Computed values

PtZn [P6$_{3}$/mmc, no. 194] by DFT (PBEsol) → ΔE$_{f}$ -0.21 eV per atom
Ti2PtNiSi4 [Pm] by PET-OMat-S (machine-learned potential) → ΔE$_{f}$ -0.51 eV per atom
VWN2 [P-3m1] by MACE-MPA-0 (machine-learned potential) → ΔE$_{f}$ -0.60 eV per atom
Hf3PtS3Se5 [P3m1] by PBE+D3(BJ) → ΔE$_{f}$ -1.22 eV per atom
Ge$_{2}$SbTe$_{5}$V [P3m1, no. 156] by rev-vdW-DF2 → ΔE$_{f}$ -0.11 eV per atom
Au$_{2}$Ni$_{3}$Sn$_{2}$ [C2/m, no. 12] by DFT (PBE) → ΔE$_{f}$ -0.01 eV per atom
WMoP2Br2 [P-6m2] by PBE+D3(BJ) → ΔE$_{f}$ -0.02 eV per atom
MoSe$_{6}$Te$_{2}$W$_{3}$ [Pmm2, no. 25] by optB88-vdW (remark: doubtful: it includes the strain energy of another functional's geometry) → ΔE$_{f}$ -0.42 eV per atom
Mg2CdZnS4 [P4mm] by DFT (PBEsol) → ΔE$_{f}$ -1.00 eV per atom
BaHf$_{2}$O$_{6}$Sr [P4$_{2}$/mcm, no. 132] by DFT (PBE) → ΔE$_{f}$ -3.32 eV per atom
Cu2NBr [P-4m2] by PET-OMAD-S (machine-learned potential) → ΔE$_{f}$ 0.37 eV per atom
MoO$_{6}$W [P2$_{1}$/m, no. 11] by DFT (r2SCAN) (remark: doubtful: it includes the strain energy of another functional's geometry) → ΔE$_{f}$ -2.12 eV per atom
SnSi3C2Ge2 [P3m1] by DFT (PBE) → ΔE$_{f}$ 0.16 eV per atom
N$_{2}$NbV [Cm, no. 8] by MACE-MPA-0 (machine-learned potential) → ΔE$_{f}$ -0.93 eV per atom
Cu$_{2}$HfO$_{6}$W [R$\bar{3}$, no. 148] by DFT (PBE) (remark: doubtful: it includes the strain energy of another functional's geometry) → ΔE$_{f}$ -1.96 eV per atom
C$_{4}$MoSi$_{3}$ [P3m1, no. 156] by PET-OMAD-S (machine-learned potential) → ΔE$_{f}$ -0.03 eV per atom